First-principles data

formula & system & theory & remark & result \\
\hline
amorphous In-Ga-Zn-O (In:Ga:Zn = 1:2:1) & Zn atom (bonded to 5 O; 3.04 Å from the defect) at an O vacancy holding one H (charge +1; as H on metal; the missing O was bonded to 1 In, 1 Ga and 1 Zn; nearest metals Ga at 1.8 Å, Zn at 2.3 Å, In at 2.6 Å, Ga at 3.2 Å and Zn at 3.3 Å) & r2SCAN & not checked against measurements; a learned potential made the glass; without the cell's charged background, about 0.2 eV higher per unit of positive charge; with the core hole its sign may differ & Zn 1s binding energy shift without final-state effects, relative to the Zn average in the defect-free film 0.40 eV; initial-state contribution to the Zn 1s binding energy shift, referenced to the same atom with no defect present -0.32 eV \\
hydroxylated monoclinic HfO2(001), with 7.6 bridging OH per nm², then modified (OH replaced by Br: 0.9 per nm²) & recoil ejection of Br from the surface, bromine at the very top of the slab, attached through 1 Br–Hf bond, recoiling perpendicularly outward, 0 K, 1.06 nm² cell & r2SCAN & not checked against measurements & rigid dissociation energy for loss of neutral Br (no atoms relaxed) 5.20 eV \\
β-Si3N4(0001) with 6.0 NH2 and 6.0 NH per nm² & band of the antisymmetric N-H stretch of weakly hydrogen-bonded NH2 bonded to Si (the lower in wavenumber of 2 such; one mode per cell) at the reacting site after the step Mo(CO)6 → Mo(CO)5* + CO, 1.5 nm² cell & r2SCAN+rVV10 & the product may have lower forms & d(H···N/O) 2.41 Å \\
P on Zr's site in amorphous ZrB2 & mean over sites & RPBE on r2SCAN geometries & not checked against measurements; a learned potential made the glass & site-substitution energy against elemental bulk P and Zr 2.92 eV \\
a-Ga-Zn-O (cation ratio Ga:Zn = 1:5) & O atom (neighbours Zn at 1.98 Å (which has 4 O), Zn at 2.02 Å (4 O), Zn at 2.10 Å (3 O), Zn at 2.16 Å (4 O), Zn at 2.30 Å (4 O); 2.86 Å from the defect) at an O vacancy (charge 0; the missing O was bonded to 4 Zn; nearest metals Zn at 1.5 Å, Zn at 1.5 Å, Zn at 1.9 Å, Zn at 2.4 Å and Zn at 3.4 Å) & LAK with a full core hole on r2SCAN geometries & such values missed their lab check; a learned potential made the glass & E_onset(with defect) − E_onset(without defect) for the same atom's O K-edge absorption -0.64 eV; defect-induced shift of the same atom's O K-edge absorption centroid -0.03 eV \\
amorphous In2O3 & In atom (neighbours O at 2.08, 2.10, 2.16 and 2.20 Å; H at 1.88 Å; nearest metal In at 3.23 Å; 1.88 Å from the defect) at an O vacancy holding one H (charge +1; as H on metal; the missing O was bonded to 3 In; nearest metals In at 2.1 Å, In at 2.2 Å, In at 2.3 Å, In at 3.1 Å and In at 3.2 Å) & r2SCAN & such values missed their lab check, which had only other elements; a learned potential made the glass & ¹¹⁵In quadrupolar coupling constant C_Q 265 MHz; asymmetry parameter η of the electric field gradient tensor 0.31 \\
reaction SiI2OCH(CH2N(CH3)2)(CH3)* → SiIOCH(CH2N(CH3)2)(CH3)* + I* on Ni/Si-terminated NiSi(010) (axes b < a < c) & - & optB88-vdW//rev-vdW-DF2 & the same calculation in rev-vdW-DF2 missed its lab check; the surface itself rearranges & ETS − EIS, with the adsorbed reactant as initial state 0.10 eV \\
the reaction AlHF* → AlH* + F* on Al-terminated NiAl(100) & - & optB88-vdW//rev-vdW-DF2 & the same calculation in rev-vdW-DF2 missed its lab check & ETS − EIS, with the adsorbed reactant as initial state 0.44 eV \\